{"compound": "MoO₂Cl₂ on free-standing monolayer MoS₂ with 1/16 of the top-layer S atoms removed", "system": "molecular adsorbate, areal density 0.72 nm⁻²", "method": "r2SCAN+rVV10", "remark": "at best metastable, as a reacted form is lower in r2SCAN+rVV10", "smallest interatomic distance between non-bonded adsorbate Mo and surface S atoms [angstrom]": 3.53, "maximum change in Mo–Cl bond length upon adsorption [angstrom]": 0.007, "maximum change in Mo–O bond length upon adsorption [angstrom]": 0.004}